Simulation summary

GGA-PBE run on InBP₂ [R3m, rhombohedral], silicon replacing indium, substituted fraction x = 1/7 finished: energy of substitution = -0.60 eV